Computed values

compound; symmetry; method; result
Sc4FeZn; C2/c; r²SCAN; "states at the Fermi level per eV per atom of its element (Sc 3d) 0.71; states at the Fermi level per eV per atom of its element (Fe 3d) 0.57; states at the Fermi level per eV per atom of its element (Zn 3d) 0.012"
Cu2C4N2H3SCl; P-1; r2SCAN+rVV10; "quadrupole coupling size (Cl) 8.52 MHz; highest NQR line (Cl) 4.31 MHz"
Ca3Ni4Al4; I-43m; r²SCAN; "permittivity at 633 nm (ε1) -3.2; permittivity at 633 nm (ε2) 11"
C22H40N6NiO2; P-1; r2SCAN+rVV10; formation energy -0.21 eV per atom
Sr2MnGaO5; Ima2; r2SCAN+U; "gap slope with pressure 21.2 meV/GPa; computed gap slope with log volume -2.67 eV; computed least direct gap slope with log volume -6.29 eV; log moment slope with log volume 0.25; hydrostatic bulk modulus 126 GPa"
YMg3Ni2; C2/m; r²SCAN; computed band gap 0.00 eV
Mg2Hf3Zn2; Cmmm; r²SCAN; "mean Bader charge (Mg) 1.05 e; mean Bader charge (Hf) 0.35 e; mean Bader charge (Zn) -1.58 e"
B19 TiPt; -; r²SCAN; states at the Fermi level 0.75 per eV per atom
Cs2TlMoCl6; Fm-3m; r2SCAN+U+rVV10; "band centre from the valence band top (filled shells, Mo 4d) -2.33 eV; electrons per atom (filled shells, Cl 3p) 5.5; band centre from the valence band top (filled shells, Cl 3p) -2.05 eV"
Sr15Pd5O24; C2; r²SCAN; "energy above hull 21 meV/atom; cohesive energy 4.94 eV/atom; density 5.79 g/cm³"
Y2AgGa8; P4/mmm; r²SCAN; "electrons per atom (filled shells, Y 4d) 2.4; band centre from the Fermi level (filled shells, Y 4d) -2.89 eV; electrons per atom (filled shells, Ag 4d) 9.6; band centre from the Fermi level (filled shells, Ag 4d) -6.34 eV; electrons per atom (filled shells, Ga 4s) 1.2; band centre from the Fermi level (filled shells, Ga 4s) -6.25 eV"
HgGeSe; C2/m; r2SCAN+rVV10; "field gradient Vzz (Ge) -6.47 ×10²¹ V/m²; field gradient's asymmetry (Ge) 0.63; quadrupole coupling size (Ge) 30.7 MHz; highest NQR line (Ge) 4.94 MHz; field gradient Vzz (Se) -3.50 ×10²¹ V/m²; field gradient's asymmetry (Se) 0.01"
VSb3(PO4)6; R3; r2SCAN+U; site moments (V) 1.56 μB
Li3Co3(PO4)4; P1; r2SCAN+U; "electron density of states mass 9.0 m_e; effective density of conduction states at 300 K 6.8e+20 per cm³; distance to the next conduction band of its spin 0.27 eV; distance to the conduction bottom of the other spin 0.38 eV; hole mass 14 m_e; hole density of states mass 7.0 m_e"
YNi2Zn9; I41/amd; r²SCAN; "wavelength (dip in reflectance) 520 nm; reflectance (dip in reflectance) 55 %"
SrAuO2; C2/m; r²SCAN; "elastic constant (C11) 167 GPa; elastic constant (C12) 62.1 GPa; elastic constant (C13) 74.5 GPa; elastic constant (C22) 177 GPa; elastic constant (C23) 44.0 GPa; elastic constant (C33) 134 GPa"
Ni4ZnGa3; P4/mmm; r²SCAN; "plasma frequency 6.82 eV; rms Fermi velocity 6.79 ×10⁵ m/s; resistivity times mean free path 7.34 ×10⁻¹⁶ Ω m²; lowest plasma frequency 6.77 eV; highest plasma frequency 6.85 eV; resistivity times mean free path along best axis 7.23 ×10⁻¹⁶ Ω m²"
BaSiTeO6; P312; HSE06; computed band gap 5.29 eV
FeNiGa; P3m1; r²SCAN; bulk modulus 171 GPa
ZrFe6Al6; Immm; r²SCAN; "field gradient Vzz (Zr) -3.07 ×10²¹ V/m²; field gradient's asymmetry (Zr) 0.15; quadrupole coupling size (Zr) 13.1 MHz; highest NQR line (Zr) 3.90 MHz"
CaCu2Al2; I4/mmm; r²SCAN; "permittivity at 633 nm (ε1) -17; permittivity at 633 nm (ε2) 13"
YFe2Ga3; Cmcm; r²SCAN; "mean Bader charge (Y) 1.65 e; mean Bader charge (Fe) -0.18 e; mean Bader charge (Ga) -0.43 e"
LiCrAl6; P4/mmm; r²SCAN; "interband ε2 (3 eV) 24; interband ε2 (5 eV) 7.1"
PbY2CdO6; R3; r²SCAN; formation energy -2.46 eV per atom
PbMn2SnO6; R3; r2SCAN+U; magnetisation 0.76 T
Ca2Al3Ge; R-3m; r²SCAN; "unscreened plasma energy of free electrons 4.91 eV; least unscreened plasma energy over polarisations 4.70 eV; lowest plasmon 13.79 eV; plasmonic quality −ε1/ε2 at 633 nm 0.45; sunlight absorbed by an opaque piece 36 %; daylight through a 10 nm film 23 %"
SrPuCl6; R-3; r2SCAN+rVV10 shifted to the HSE06 gap; "onset of direct absorption at 1 per μm 2.93 eV; computed onset above band gap 0.16 eV; onset of direct absorption at 10 per μm 3.93 eV; direct absorption at 589 nm 0.00 per μm; efficiency of an ideal solar cell 0.5 μm thick by direct absorption 3.6 %"
PuPoO4; I41/amd; r2SCAN+U; magnetic moment 0.67 μB per atom
Rb3CuSi4; Pmmn; r²SCAN; "hole mass (along c) 0.24 m_e; hole mass (along a) 2.5 m_e"
ThZrF8; P21/c; r²SCAN; "mean Bader charge (Th) 3.12 e; mean Bader charge (Zr) 2.92 e; mean Bader charge (F) -0.75 e"
CaMnSnO4; Imma; r2SCAN+U; "mean Bader basin volume (Ca) 13.7 Å³; mean Bader basin volume (Mn) 10.6 Å³; mean Bader basin volume (Sn) 10.2 Å³; mean Bader basin volume (O) 15.3 Å³"
RbMgMoF6; Imma; r2SCAN+U; formation energy -3.23 eV per atom